At the ωB97X-D3(BJ) level, SiBr3NH2 + NH3 → SiBr2(NH2)2 + HBr (gas-phase protonolysis) shows a Si-N distance (new bond in the first product) of 1.69 Å, a Si-N Mayer bond order (new bond in the first product) of 1.32, a Hirshfeld charge on the Si in the first product of 0.38 e, a H-Br distance (new bond in the second product) of 1.42 Å and a H-Br Mayer bond order (new bond in the second product) of 0.99.

At the PBE0-D3(BJ)/SMD//B3LYP-D4 with no outer waters level, the aqueous conversion of [WO3(C2H4NO2)(C2H5NO2)]⁻ (distorted octahedral, singlet, ligand bound by 1 amine N and 2 carboxyl O, protonated at amine N) to [WO2(C2H4NO2)2(OH)]⁻ (octahedral, singlet, ligand bound by 2 amine N and 1 carboxyl O) (balanced by liquid water; ligand, in any protonation state: glycinate) (remark: not checked against measurements) shows a standard Gibbs energy change at 25 °C of 11.6 kJ/mol.

At the r2SCAN+rVV10 level, the reaction ZrCp(NMe2)3 → Zr(C5H5)(NMe2)2* + NMe2* (dissociative adsorption) on bare β-Si3N4(0001) (lateral cell size 1.50 nm²) (remark: charges from the smooth valence density) shows a Bader charge of the reacting Si atom at the transition state of 3.05 e and a Bader charge of the reacting Zr atom at the transition state of 2.25 e.

At the r2SCAN+rVV10 level, Zn-Hf co-doped h-BN-like GaN (8.33% Zn, 8.33% Hf of cation sites), constrained to be planar (Ga40Zn4Hf4N48 SQS supercell, one configuration, coherent with wurtzite (0001) at 0% biaxial strain) shows an effective coordination number of N of 3.1 and a mean bond length of N of 1.873 Å.

At the r2SCAN level, Hf at an Ru site in a-Ru37Ta37N26 (mean value over the sites sampled) (remark: not checked against measurements; a learned potential made the glass; only 2 sites gave a value) shows a substitution energy (against bulk Hf and bulk Ru) of -0.45 eV.

At the r2SCAN level, Zn2SnO4 (P4122) with 12.5% Hf substitution for Zn (3.1×10²¹ cm⁻³) (uncharged dopants in a regular array, each next to 6 oxygen atoms, r2SCAN lattice as before doping, point symmetry 1 at the dopant, SOC ignored) (remark: not checked against measurements; another form is close in energy, and other methods may prefer it) shows a mean energy of the Hf d level in the conduction band (above the valence band edge) of 5.56 eV, a bottom of the Hf d level in the conduction band (above the valence band edge) of 4.53 eV, a top of the Hf d level in the conduction band (above the valence band edge) of 6.63 eV, a filling of the Hf d level in the conduction band of 0.0 % and a share on Hf of the Hf d level in the conduction band of 43 %.

According to r2SCAN molecular dynamics, one impact of a neutral 5 eV Cl atom on bare Ru(0001) (incident along the normal, on a line that passes 0.77 Å from Ru at the top and 1.30 Å from Ru 2.0 Å below the top, slab at 0 K, depths below the host's highest atom, negative above it) (remark: the total energy wasn't well conserved; one trajectory, not a mean) has a gain in potential energy (at 1.3 fs) of -1.88 eV, a gain in potential energy (at 11.3 fs) of -2.97 eV, a gain in potential energy (at 20.7 fs) of -3.40 eV, a gain in potential energy (at 31.6 fs) of 1.92 eV, a gain in potential energy (at 33.6 fs) of 1.73 eV and a gain in potential energy (at 48.2 fs) of -2.07 eV.

According to HISS, H_i near the SiO2/Al0.25Ga0.75N interface, both polar faces of Al0.25Ga0.75N (3.6 Å into the amorphous SiO2 from interface 1, the metal face, (0001), of Al0.25Ga0.75N against SiO2, bonded to 1 O at charge +1, bonded to 1 Si at charge -1, Fermi level at the VBM of Al0.25Ga0.75N, against H2 molecules) (remark: one site in one model; the defect moves or rebonds away from this site; not converged with the cell's size; not checked against measurements) has a formation energy (charge 0) of 2.17 eV and a formation energy (charge -1) of 4.14 eV.

According to RPBE//rev-vdW-DF2, the reaction CH3O* → HCHO* + H* on Ir(100) has an activation barrier from the adsorbed reactant of 0.61 eV.

According to harmonic transition-state theory on RPBE//rev-vdW-DF2, the reaction Rh(MeCp)(chd)* → Rh(chd)* + (MeCp)* on Rh(211) (chd: 1,3-cyclohexadiene) (remark: an adsorbate's ring lies on the surface, and has nearly left its metal; no saddle, as the path falls straight to the products) has a log10 of the forward rate constant in s⁻¹ (200 °C) of 13.0, a log10 of the forward rate constant in s⁻¹ (300 °C) of 13.1 and a log10 of the forward rate constant in s⁻¹ (400 °C) of 13.1.

According to r2SCAN+rVV10 on rescaled r2SCAN geometries, a nitrogen interstitial (N_i) in IrO2 in P4_2/mnm, no. 136 (N pushes one O aside and takes its lattice position, NH3/H2 atmosphere at 1 bar of each gas, barring compound formation) (remark: not checked against measurements) has a log10 of the solubility in N atoms per host atom (100 °C) of -61.0, a log10 of the solubility in N atoms per host atom (400 °C) of -33.3 and a log10 of the solubility in N atoms per host atom (800 °C) of -20.3.

At the r2SCAN level, (111) cleavage with Ni replacing Au atoms at the fracture plane in Au in Fm-3m, no. 225 (1 Ni per 4 primitive in-plane unit cells (planar density 3.39 × 10¹⁴ cm⁻²), electrically neutral cell, fracture plane between layers initially 2.38 Å apart) shows a traction (at a rigid opening of 0.25 Å) of 13.8 GPa, a traction (at a rigid opening of 0.45 Å) of 15.9 GPa, a traction (at a rigid opening of 0.65 Å) of 14.9 GPa, a traction (at a rigid opening of 0.9 Å) of 12.1 GPa, a traction (at a rigid opening of 1.4 Å) of 6.96 GPa and a traction (at a rigid opening of 2.2 Å) of 2.55 GPa.